Compound	Symmetry	System	Theory	Result
In3GaPAs3	P3m1	-	HSE06	unit cell dimension a 4.198 angstrom; length of lattice vector c 13.83 angstrom; density ρ 5.271 g/cc; mean nearest-neighbour (NN) spacing 2.546 angstrom; minimum atomic pair distance r_min 2.469 angstrom
SiSn	F-43m	Ga substituting for Sn, 1 in 16	r²SCAN	unit cell dimension a 5.985 angstrom; mean dopant–neighbour distance over the 4 closest atoms 2.441 angstrom; relative change in volume per atom -1.482 %
zinc-blende GaSb	F-43m	Ca substituting for Ga, 1 in 16	r²SCAN	unit cell dimension a 6.191 angstrom; mean dopant–neighbour distance over the 4 closest atoms 2.967 angstrom; relative change in volume per atom 2.929 %
stannite Cu2HgSiTe4	I-42m	Br substituting for Te, 1 in 16	r²SCAN	unit cell dimension a 6.251 angstrom; length of lattice vector c 11.70 angstrom; mean dopant–neighbour distance over the 4 closest atoms 3.085 angstrom; relative change in volume per atom 1.963 %